Computed values

Task: estimate the r²SCAN result for CuZn3Te4 (space group P-43m) (+2% biaxial strain in the (110) plane).
Answer: volume per atom 28.1 A^3/atom

Task: estimate the PBEsol result for NbPtIr4 (space group F-43m).
Answer: frequency of the lowest Γ-point optical mode (negative values denote imaginary frequencies) -98.19 cm^-1